crystal & space group & system & method & remark & result \\
\hline
Al2O3 & R-3c & corundum-type structure, in biaxial tension in (10-10), equal strains in the plane, free along its normal & RPBE & not checked against measurements; in r2SCAN an instability sets in before the peak; the crystal gives way abruptly & theoretical strength σth under biaxial loading (first maximum of true stress vs. strain) 26.4 GPa; biaxial engineering strain at peak stress 9 % \\
gas-phase reaction AsPhCl2 → AsCl2 + Ph & - & - & r2SCAN-D4//PBE0-D3(BJ) & not checked against measurements & BDE_298 276.1 kJ mol⁻¹ \\
zinc-blende GeSi & F-43m & Pd on Ge's site, ordered model, neutral & r2SCAN + T-matrix & not checked against measurements; rough, as its electronic state depends on the k-points; the real, disordered material conducts heat much less well; rough, as an atom is too loosely held to be harmonic & resonance frequency for phonon scattering 0.76 THz \\
wurtzite AlN with Mg on 25% of the cation sites and Ta on 12.5% of the cation sites & - & (0001) film at -2% biaxial strain, one quasi-random Al30Mg12Ta6N48 cell, lowest unconstrained path found for polarization reversal in 48 formula units & HSE06 on r2SCAN+rVV10 geometries & - & calculated energy gap (at the transition state) 2.88 eV \\
B2 AlNi & - & Mo-for-Ni substitution & DFT (PBEsol) & not checked against measurements & defect relaxation volume 7.8 Å^3; slope of the defect formation energy versus biaxial strain in the (001) plane (tensile positive) -59 meV/%; strain derivative of the defect formation energy under uniaxial tension along [100] -18 meV/% \\
N dopant at the O site of amorphous Ga-Zn-O with cation ratio Ga:Zn = 5:1 & - & at an O site originally bonded to Ga at 1.84 Å, Ga at 1.86 Å, Zn at 2.03 Å & HSE06 hybrid DFT & a learned potential made the glass; not checked against measurements, and a related check on crystals missed; a single hole may be bound too weakly; one site in one model & U_eff 0.12 eV \\
Rh-enriched APB on (1 0 0) with fault vector 1/2[1 -1 1] in CsCl-type RhAl & - & - & LAK + Landauer transport & the same calculation in r2SCAN missed its lab check on pure metals' clean boundaries & Sharvin-corrected specific resistance 5.83 fΩ m²; average probability of electron reflection 72.5 %; ballistic Landauer conductance per unit area 0.1244 ×10¹⁵ S/m² \\
Ba-doped polar orthorhombic HfO2 (Pca2₁) with Ba on 3.12% of cation sites and charge-compensating vacancies on 1.56% of O sites & - & (111) film at -1% biaxial strain, one quasi-random Hf31BaO63 cell & r2SCAN+rVV10 & - & average Bader charge per Ba atom 1.52 e; average Bader charge per Hf atom 2.72 e; average Bader charge per O atom -1.36 e \\
NH2/NH-terminated β-Si3N4(0001) (6.0 NH2 nm⁻², 6.0 NH nm⁻²) & - & band of the rock of CH3 bonded to C (the lower in wavenumber of 2 such; 2 modes per cell) at the reacting site after the step N-H* + Hf(MeCp)2Me(OMe) → N-Hf(MeCp)2(OMe)* + CH4, 1.5 nm² cell & DFT (PBEsol) & not checked against measurements; the product may have lower forms & IR intensity per cell from the dynamic dipole normal to the surface 0.4 km/mol \\
RuSi & Pm-3m & 0.2 at.% excess Si & PBEsol + dilute-defect thermodynamics & the same calculation in r2SCAN missed its lab check on diffusion in compounds; a lower path may exist & effective activation energy for diffusion via the Ru interstitial at 300 °C (formation + migration) 9.61 eV; effective activation energy for diffusion via the Si interstitial at 300 °C (formation + migration) 5.83 eV \\
an O vacancy near the interface of amorphous SiO2 on amorphous InGaZnO4 & - & 0.3 Å into the amorphous SiO2 from interface 1, total charge +1, reaction: H in the O vacancy → the vacancy + H on a nearby anion & HSE06 + transition-state theory with a kT/h prefactor & one path at one site in one model; not checked against measurements & log10(kf/s⁻¹) with zero-point energy correction at 125 °C -9.1; log10(kf/s⁻¹) with zero-point energy correction at 400 °C 0.1; zero-point-corrected log10 of the reverse reaction rate in s⁻¹ at 125 °C -1.6; zero-point-corrected log10 of the reverse reaction rate in s⁻¹ at 400 °C 4.6 \\
adsorbed Al(CH3)I2 on Al/Sc-terminated Al3Sc(111) & - & - & r2SCAN+rVV10//rev-vdW-DF2 & the same calculation in rev-vdW-DF2 missed its lab check on binding energies & ΔG of adsorption at 200 °C and a pressure of 10 Pa, harmonic adsorbate model -0.91 eV; ΔG of adsorption at 300 °C and a pressure of 10 Pa, harmonic adsorbate model -0.64 eV; ΔG of adsorption at 400 °C and a pressure of 10 Pa, harmonic adsorbate model -0.38 eV \\